Simulation summary

HBr/Ge(100) at a coverage of 1.6 HBr per nm², starting from the clean p(2×2) buckled-dimer surface, cell area 1.28 nm² | r2SCAN+rVV10 (remark: this method missed its lab check on level shifts) | highest occupied level of the slab's upper half (relative to vacuum): -5.45 eV | lowest unoccupied level of the slab's upper half (relative to vacuum): -4.72 eV